First-principles data

ordered Mg0.5Zn0.5O (P3m1), (0001) plane strained biaxially by +1% | DFT (PBE) (remark: without LO-TO splitting) | highest phonon wavenumber at q = 0 (without LO–TO splitting): 508 cm-1
fluorite-type CoSi2 (Fm-3m) | DFT-LDA | E_form: -0.6 eV atom⁻¹; vs observed: formation enthalpy -24.6 kcal/mol (298 K)
Fe4Co5Pt (Cmmm), +1% uniaxial strain parallel to [001] | DFT (PBEsol) | density of states N(E) averaged over approximately E_F ± 0.2 eV: 0.963 states/eV per atom | spin polarization P close to the Fermi level: -64.25 % | maximum local spin moment: 2.582 Bohr magnetons | E_strained − E_unstrained: 0.786 meV per atom | longitudinal stress in uniaxial tension (+) or compression (−): 2.333 GPa
4H-Ge | GFN1-xTB (tight binding) | softest optical mode frequency at q = 0 (negative if unstable): 41.62 cm-1
InGa3As4 (Amm2), +4.5% biaxial strain in the (001) plane | DFT-LDA | softest optical mode frequency at q = 0 (negative if unstable): 51.42 cm-1
Sb2TaVO8 (P-1) | PBE+U | lattice constant a: 5.327 angstrom | b lattice parameter: 7.474 angstrom | c lattice constant: 8.973 angstrom
Cu5AuSn2 (Amm2) | DFT (PBE) | volume per atom: 16 Å³/atom
PbS, freestanding sheet | DFT (PBE) (remark: without LO-TO splitting) | highest phonon wavenumber at q = 0 (without LO–TO splitting): 263 cm-1